compound; space group; case; method; remark; result
α-cristobalite SiO2(101) surface with 4.9 single silanol groups per nm²; -; loss peak (mostly the bend of OH bonded to Hf and Si) in the infrared difference spectrum (after less before, reacting groups only, field normal to the surface, 20 cm-1 line width) of the step O-HfI3* + NH3 → O-HfI2(NH2)* + HI (earlier: HfI4 binds at O-H and loses I as HI), A_cell = 1.6 nm²; r2SCAN+rVV10; "such values missed their lab check in r2SCAN+rVV10; the product may have lower forms"; vibrational frequency in the harmonic approximation 1148 cm⁻¹
hydroxylated hexagonal La2O3(0001) (10.0 OH/nm²); -; "Zr atom (in C7H11NZr; bonded to N and 5 C, and to 3 O of the surface) of the adsorbed product of the step O-H* + O-Zr(C5H5)(NMe2)2* → (O)2Zr(C5H5)(NMe2)* + HNMe2 (earlier: ZrCp(NMe2)3 binds at O-H and loses NMe2 as HNMe2), coverage = 0.83/nm2"; PBEsol ΔSCF on r2SCAN+rVV10 geometries; "its lab check passed, but had no case like this; one of several forms of this termination; the surface is metastable, as it has a lower form; its calibration, in a metal, may not carry over; the product may have lower forms; a little less sure, as it converged slowly; less sure for a transition metal in a compound"; Zr 3d5/2 core-level binding energy (CLBE, from the surface's pre-adsorption vacuum level, aligned to one measured peak) 183.92 eV
the reaction MoOCl4* → MoCl4* + O* on Mo(321) precovered with 7.2 Cl per nm²; -; 1.11 nm² cell; rev-vdW-DF2; "this method missed its lab check on clean surfaces' barriers; the layer rearranges into a higher form than its reference, and a lower one may exist; any barrier to entering the layer is left out; further bonds break past the saddle"; energy of the activated complex relative to the reactant in the gas phase -2.86 eV
fluorinated m-HfO2(-111) with 18.3 F/nm²; -; ligand transfer F* + SiF2Cl2 → Cl* + SiF3Cl, which hands Cl to a top Hf atom (originally bonded to 5 F and 3 O), A = 1.31 nm² per surface cell; r2SCAN+rVV10; "other bonds change too; the product has a lower form; the starting site has a lower form; the surface is metastable, as it has a lower form"; bond length of the newly formed Cl–Hf bond in the product state 2.60 Å
GaF3(01-12) surface with one added formula unit of GaF3; -; reaction Ga(NMe2)* + F* + HNMe2(g) → Ga(NMe2)2* + HF(g) at the added Ga atom (originally bonded to 6 F), A = 2.01 nm² per surface cell; ωB97M-V//r2SCAN+rVV10; "not checked against measurements; a state may be metastable"; reaction energy of the ligand's uptake -0.34 eV
am-Al2O3 with a surface OH concentration of 7.2 per nm²; -; "surface Al atom (bonded to 4 O; 3.0 Å below the adsorbate-free surface's top heavy atom) beside reacted Zr(NEtMe)4 (turned into C12H33N4Zr (with H from the slab, on O)), coverage = 0.45/nm2"; r2SCAN ΔSCF on r2SCAN+rVV10 geometries; "its lab check passed, but had no case like this; one small patch, and a learned potential made the glass; the surface is metastable, as it has a lower form; other products may be lower"; "Al 2p3/2 binding energy shift relative to the substrate peak 0.09 eV; Al 2p3/2 BE shift from the substrate line (initial-state part only) -0.02 eV; final-state (screening) contribution to the Al 2p3/2 binding energy shift from the substrate line 0.11 eV"
amorphous InZnO_x (In/Zn = 1/3); -; "O atom (bonded to 1 In and 3 Zn; 3.19 Å from the defect) at an O vacancy (charge 0; the missing O was bonded to 2 In and 2 Zn; nearest metals Zn at 1.8 Å, In at 2.2 Å, In at 2.2 Å, Zn at 2.4 Å and Zn at 3.1 Å)"; LAK on r2SCAN geometries; "such values missed their lab check; a learned potential made the glass; it may ionize in a larger cell; the sign means little, as η is near 1"; NQCC C_Q for ¹⁷O -1.82 MHz
nitrogen on the oxygen site with added hydrogen near the interface of a-SiO2 on a-InGaZnO4; -; 6.5 Å from interface 1 on the amorphous InGaZnO4 side; TASK; "one site in one model; one charge is only metastable; the glass itself may hold the carrier; the same calculation in HSE06 missed its lab check"; defect level (+1/0) above E_V of a-InGaZnO4 -0.01 eV
bare Au(111); -; ordered monolayer of the carboxylic acid C7H6O2 (R-COOH → RCOO* + ½ H2, R = phenyl), 3.92 molecules per nm², 2 per cell; r2SCAN+rVV10 on rev-vdW-DF2 geometries; "not checked against measurements; without the herringbone reconstruction"; "reaction energy per molecule relative to the uncoated surface and gas-phase molecules (negative = favorable) -0.11 eV; bare-surface work function Φ_0 5.30 eV"
CSi; P63mc; WZ, [10-10] tension, other σ_ij = 0; HSE06 on r2SCAN geometries; the same calculation in r2SCAN missed its lab check; ideal tensile strength (ITS) estimate at the critical strain from r2SCAN 58.2 GPa
HfO4Zr; Pc; complex formed by a Si atom occupying a Hf lattice site and a Si atom occupying a Hf lattice site (Si_Hf–Si_Hf), polar orthorhombic phase, Hf and Zr in alternate (001) planes, charge 0, C1 symmetry, local vibrational mode: the 3rd highest of 3 found about its light atoms, mostly of atoms other than the defect's Si and Si; DFT-r2SCAN; may lie within the host's longitudinal optical band; "fraction of the mode's kinetic energy on one O atom 1.76 Å from the defect Si atom 0.03; proportion of the vibrational mode's kinetic energy carried by the defect Si with the larger separation from its closest O 0.03"
a-InGaZnO (In:Ga:Zn = 1:2:1); -; "Ga atom (bonded to 4 O; 3.55 Å from the defect) at an O vacancy (charge 0; the missing O was bonded to 1 In, 1 Ga and 1 Zn; nearest metals Ga at 1.7 Å, Zn at 1.7 Å, In at 2.9 Å, Ga at 3.1 Å and Ga at 3.2 Å)"; LAK on r2SCAN geometries; "such values missed their lab check; a learned potential made the glass; includes a lasting rearrangement of the glass"; ⁷¹Ga C_Q 9.8 MHz
HCHO(a) → HCO(a) + H(a) on the Ru(0001) surface with a preadsorbed chlorine density of 5.9 atoms/nm²; -; lateral cell area: 1.02 nm²; optB88-vdW//rev-vdW-DF2; "the same calculation in rev-vdW-DF2 missed its lab check on clean surfaces' barriers; any barrier to entering the layer is left out"; energy of the activated complex relative to the reactant in the gas phase -0.67 eV
CMo2; Pbcn; vacancy-mediated vanadium diffusion, substituting for Mo, with an Mo vacancy partner, cell setting a < c < b; PBEsol on r2SCAN geometries; "not checked against measurements; a structure wasn't relaxed in its final electronic state"; E_b(solute–vacancy), with E_b > 0 for attraction -0.01 eV
a-InGaZnO (In:Ga:Zn = 3:2:1); -; "Ga atom (bonded to 4 O; 2.84 Å from the defect) at an O vacancy holding two H (charge 0; as two H on metals; the missing O was bonded to 1 In, 1 Ga and 1 Zn; nearest metals Ga at 1.8 Å, Zn at 1.9 Å, In at 2.2 Å, Ga at 3.2 Å and Ga at 3.5 Å)"; DFT-r2SCAN; "such values missed their lab check; a learned potential made the glass"; "⁷¹Ga C_Q 20.4 MHz; quadrupolar asymmetry parameter η_Q 0.86"
alpha-quartz GeO2; P3121; B on Ge's site, net spin 2 μB at charge +1 and 1 μB at charge 0, in a metastable form at charge 0; DFT-r2SCAN; "the same atoms are lower as another defect; such values missed their lab check"; "effective phonon energy ħΩ in charge state +1, along the +1/0 configuration coordinate 18 meV; E(q = 0, R_eq of q = +1) − E(q = 0, R_eq of q = 0) 0.94 eV; S_HR in charge state 0, from the geometry of charge state +1 30; effective phonon energy ħΩ in charge state 0, along the +1/0 configuration coordinate 24 meV; emission linewidth at 0 K for electron capture by the +1 charge state 0.47 eV"